Simulation summary

TiB2/In2AsP (001) interface / r2SCAN meta-GGA / interface energy 1.74 J/m²
BeO (11-20) on top of Mo (100) / r2SCAN+rVV10 (remark: an idealized interface; this method failed its lab check) / inverse interface capacitance with relaxed ions -0.8 m²/F / added equivalent oxide thickness with relaxed ions -0.3 Å
crystalline Os3Pd deposited on a-ZrO2 / r2SCAN meta-GGA (remark: a learned potential made the glass; this method failed its lab check) / effective work function 4.812 eV
Cr (110) in contact with rhombohedral MoB2-structured MoB2 (01−12) / r2SCAN+rVV10 / spacing 1.76 Å
Fm-3m Pt(100) on P4/nmm SnO(001) / r2SCAN+rVV10 / shortest distance across 2.76 Å / interface dipole 1.55 eV
Pt in place of Ni at the interface of NiSi0.5Ge0.5(010) on Si0.5Ge0.5(001), 1.62×10¹⁴ per cm² / HSE06 hybrid DFT (remark: an idealized interface; the same calculation in r2SCAN failed its lab check) / segregation energy (from the interior of NiSi0.5Ge0.5) -0.38 eV / shift of the electron barrier (doped less clean) -0.02 eV
YB2 (10-10)/Sr2Sn (001) Schottky contact / r2SCAN+rVV10 with HSE06 band edges (remark: this method failed a lab check: a barrier's change between two metals on one substrate) / electron barrier 0.59 eV / hole barrier -0.07 eV
WB/SiGe (100) interface / r2SCAN meta-GGA / interface energy 1.92 J/m²
BaTe (100) on top of CaO (100) / r2SCAN+rVV10 / work of separation 0.49 J/m² / shortest distance across 2.94 Å / interface dipole 0.87 eV
I4/mmm ZrAl3(001) on Pm-3n W(100) / r2SCAN+rVV10 / work of separation 4.16 J/m² / shortest distance across 2.41 Å / contact potential -0.18 eV
ZnSe2 (110)/RbHoO2 (0001) interface / r2SCAN+rVV10 with HSE06 band edges (remark: 4f levels left out) / valence offset (film less substrate) 0.48 eV / conduction offset (film less substrate) -2.93 eV
InGaAs2 (112) [zincblende (110)] on top of AlAs (110) / r2SCAN+rVV10 / work of separation 1.73 J/m² / shortest distance across 2.43 Å / interface dipole -0.03 eV
GaSb/In0.5625Ga0.4375As0.625Sb0.375 heterojunction on GaSb(001) / HSE06 + spin-orbit coupling / electron barrier from the first layer into the second -0.630 eV / hole barrier from the first layer into the second 0.233 eV / theoretical first layer's gap 0.589 eV / theoretical second layer's gap 0.192 eV
Lu on diamond(111) / r2SCAN with HSE06 band edges (remark: this method failed its lab check) / electron barrier 3.98 eV / hole barrier 1.31 eV
PrPt2 (110) on top of SiGe (110) / r2SCAN+rVV10 / shortest distance across 2.33 Å / interface dipole -1.35 eV
R-3m LiPb(11-20) on I-42d AgAlTe2(110) / r2SCAN+rVV10 / shortest distance across 2.73 Å / interface dipole -0.72 eV